{"compound": "NaCu4P2", "space_group": "P42/mnm", "method": "PBEsol, quasi-harmonic to first order", "average linear thermal expansion coefficient at 300 K (PBEsol) [ppm/K]": 15.8, "average linear thermal expansion coefficient from 300 to 1000 K calculated with PBEsol [ppm/K]": 16.8, "PBEsol Grüneisen parameter γ at 300 K": 1.87, "PBEsol thermal pressure coefficient at 300 K [MPa/K]": 5.28}
{"compound": "monoclinic NaNbOF₄", "space_group": "C2", "method": "r2SCAN+rVV10", "mass per unit volume [g/cc]": 3.39, "signed distance to the hull of all other phases (positive above) [meV/atom]": -2, "cohesive energy (E_coh) [eV atom⁻¹]": 5.31}
{"compound": "orthorhombic Hf₂Ti₄CN", "space_group": "Immm", "method": "r2SCAN", "V/N [Å3/atom]": 15.2}
{"compound": "hexagonal BaMoO₄", "space_group": "P-6", "method": "r2SCAN", "electronic contribution to the dielectric constant": 3.45, "frequency of the lowest-lying optic mode at the zone centre [1/cm]": -324, "highest phonon frequency at Γ with the non-analytical term correction [1/cm]": 881}
{"compound": "BaCaSi", "space_group": "Pnma", "method": "r2SCAN, of the electrons alone, at long wavelengths", "refractive index": 3.760, "optical birefringence": 0.182}
{"compound": "orthorhombic Na₂Zn₂TeO₆", "space_group": "C222₁", "method": "r2SCAN", "calculated band gap Eg [eV]": 2.73}
{"compound": "CsNbWO6", "space_group": "Imma", "method": "HSE06", "magnetic moment [μB/atom]": 0.00}
{"compound": "tetragonal NaBF₄", "space_group": "I4₁/a", "method": "r2SCAN", "calculated minimum direct energy gap [eV]": 9.18}
{"compound": "monoclinic Li₃ScBr₆", "space_group": "C2/m", "method": "r2SCAN", "static relative permittivity": 11.6}
{"compound": "tetragonal K₂ZnO₂", "space_group": "I4/mmm", "method": "r2SCAN", "V/N [Å3/atom]": 20.0}
{"compound": "Sc2Zn5", "space_group": "P4/mbm", "method": "r2SCAN+rVV10", "magnetic moment [μB/atom]": 0.00}
{"compound": "trigonal TiGe₂O₆", "space_group": "P312", "system": "non-spin-polarized", "method": "r2SCAN+rVV10", "V/N [Å3/atom]": 9.4}
{"compound": "tetragonal Sr₂PtH₄", "space_group": "I4/mmm", "method": "Boltzmann transport with scattering in proportion to the density of states (r2SCAN's bands fitted to HSE06's, with spin-orbit coupling)", "n-type Seebeck coefficient S (n = 10²⁰ cm⁻³, T = 600 K, scattering rate ∝ DOS) [μV K⁻¹]": -286, "thermopower at p = 10²⁰ cm⁻³ and T = 600 K with a scattering rate proportional to the density of states [μV K⁻¹]": 159}
{"compound": "KTaTe2", "space_group": "P-6m2", "method": "a calculation of effective masses (r2SCAN on HSE06+D3's structure, without spin-orbit coupling)", "lowest hole effective mass in any crystal direction [m_0]": 0.33, "hole effective mass in the heaviest direction [m_0]": 8.44, "energy separation to the next band at the valence band maximum [eV]": 2.85, "closest approach in energy of the next band to the lowest conduction band in the vicinity of the CBM [eV]": 0.93, "minimum energy spacing between the highest and second-highest valence bands near the band edge [eV]": 2.73, "r2SCAN mean effective mass m* of the heavier carrier type [m_0]": 0.76}
{"compound": "Cs2UZrO6", "space_group": "Fm-3m", "method": "LDA", "enthalpy of formation [eV atom⁻¹]": -3.07}
{"compound": "cubic In₄Sb₃Te", "space_group": "P-43m", "method": "PBEsol, at 300 K with vibrations", "vibrationally corrected PBEsol equilibrium volume at 300 K [Å3/atom]": 36.32}